Compound & Symmetry & System & Method & Result \\
\hline
Al$_{7}$Pd$_{16}$Ta$_{6}$ & Fm$\bar{3}$m, #225 & - & DFT (LDA) & density 11.61 g/cm³; energy above competing phases 142 meV/atom; states at Fermi level 0.68 per eV per atom \\
Be$_{8}$BPO$_{6}$N$_{4}$ & P2$_{1}$, #4 & - & r²SCAN+rVV10 & density 3.16 g/cm³; energy above competing phases 23 meV/atom; cohesive energy 6.16 eV/atom \\
Al$_{7}$Ge$_{6}$Si$_{3}$Te$_{8}$ & R3m, #160 & - & optB86b-vdW & density 4.28 g/cm³; energy above competing phases 67 meV/atom; states at Fermi level 0.15 per eV per atom \\
Mg2TiGeO6 & R3 & - & DFT-r2SCAN & density 4.42 g/cm³; energy above competing phases 30 meV/atom; cohesive energy 5.67 eV/atom \\
ZnSbO3Cl & R-3 & - & r²SCAN+rVV10 & density 3.65 g/cm³; energy above competing phases 191 meV/atom; cohesive energy 3.81 eV/atom \\
Zr$_{3}$LaBa$_{2}$AsO$_{8}$ & P4/nmm, #129 & - & DFT-r2SCAN & density 6.01 g/cm³; energy above competing phases 70 meV/atom; cohesive energy 6.69 eV/atom \\
VLi$_{2}$KS$_{4}$ & I$\bar{4}$2m, #121 & - & DFT-r2SCAN & density 2.14 g/cm³; energy above competing phases 28 meV/atom; cohesive energy 3.85 eV/atom \\
ZrMgN$_{2}$ & R3m, #160 & - & DFT-r2SCAN & density 4.91 g/cm³; energy above competing phases 85 meV/atom; cohesive energy 5.77 eV/atom \\
Cs$_{8}$S$_{4}$H$_{7}$Se$_{3}$F & Pm, #6 & ISPIN = 1 & r²SCAN+rVV10 & density 3.89 g/cm³; cohesive energy 2.99 eV/atom \\
HgGa2O4 & Pnma & - & DFT-r2SCAN & density 8.07 g/cm³; energy above competing phases 30 meV/atom; cohesive energy 4.04 eV/atom \\
Y2MgB4O10 & P21/c & - & DFT-r2SCAN & density 4.38 g/cm³; energy above competing phases 3 meV/atom; cohesive energy 6.84 eV/atom \\
LiMg3InTe5 & P1 & - & r²SCAN+rVV10 & density 4.17 g/cm³; energy above competing phases 9 meV/atom; cohesive energy 3.13 eV/atom \\
ScHf7N10 & P1 & - & DFT-r2SCAN & density 10.39 g/cm³; cohesive energy 7.29 eV/atom; states at Fermi level 0.073 per eV per atom \\
Rb2TiO3 & C2/c & - & DFT-r2SCAN & density 3.52 g/cm³; energy above competing phases 58 meV/atom; cohesive energy 5.01 eV/atom \\
MoTeO$_{6}$ & P2/c, #13 & - & r²SCAN+U & density 5.50 g/cm³; energy above competing phases 15 meV/atom \\
GdAs$_{23}$Te$_{12}$Se$_{24}$ & Cm, #8 & - & r²SCAN+rVV10 & density 5.57 g/cm³; energy above competing phases 12 meV/atom; cohesive energy 2.99 eV/atom \\